Lu2PN (space group P4/mmm)
functional: GGA-PBE
D(E) averaged from about 0.2 eV below to about 0.2 eV above E_F: 0.064 states/eV per atom

CoNiSnSi (space group P4mm), using the CoNiGeSi cell parameters
functional: LDA
remark: doubtful
D(E) averaged from about 0.2 eV below to about 0.2 eV above E_F: 0.447 states/eV per atom

MnCoPt3Ni3 (space group P-4m2), -2.25% biaxial strain in the (001) plane, other dimensions held
functional: GGA-PBEsol
D(E) averaged from about 0.2 eV below to about 0.2 eV above E_F: 1.322 states/eV per atom
highest spin moment of any atom: 2.850 μB

HfNiGeSi (space group Pm), (001) plane strained biaxially by -1.2%
functional: GGA-PBEsol
D(E) averaged from about 0.2 eV below to about 0.2 eV above E_F: 0.526 states/eV per atom
average in-plane normal stress (+ tensile, − compressive): -2.305 GPa

CuScF2Br2 (space group P4mm), using the CuScF2Cl2 cell parameters
functional: BLYP
D(E) averaged from about 0.2 eV below to about 0.2 eV above E_F: 0.129 states/eV per atom

rock-salt ZrC
functional: PBE+SOC
D(E) averaged from about 0.2 eV below to about 0.2 eV above E_F: 0.150 states/eV per atom
mean Fermi velocity ⟨v_F⟩: 5.407 10⁵ m/s

SnSSe (space group P-6m2)
functional: GGA-PBE
D(E) averaged from about 0.2 eV below to about 0.2 eV above E_F: 0.425 states/eV per atom

FeCoNi (space group P3m1), uniaxial [0001] strain of +3%, laterally clamped
functional: r²SCAN
D(E) averaged from about 0.2 eV below to about 0.2 eV above E_F: 0.932 states/eV per atom
mean Fermi velocity ⟨v_F⟩: 3.271 10⁵ m/s
spin polarization P close to the Fermi level: -71.22 %
highest spin moment of any atom: 2.797 μB

Sr2Co2O5 (space group P4/mmm), spin-restricted
functional: GGA-PBE
D(E) averaged from about 0.2 eV below to about 0.2 eV above E_F: 1.761 states/eV per atom
total energy with respect to the ferromagnetically initialised solution: 578.9 meV per Co atom

VCrB7C (space group Pm), (001) plane strained biaxially by +0.75%
functional: GGA-PBE
D(E) averaged from about 0.2 eV below to about 0.2 eV above E_F: 0.125 states/eV per atom

Hf2Zr2NbN5 (space group I4/mmm), at 10 GPa
functional: LDA
D(E) averaged from about 0.2 eV below to about 0.2 eV above E_F: 0.297 states/eV per atom

NbTa5IrPt (space group Pmm2), on the lattice of NbMo5IrPt
functional: r²SCAN
D(E) averaged from about 0.2 eV below to about 0.2 eV above E_F: 0.635 states/eV per atom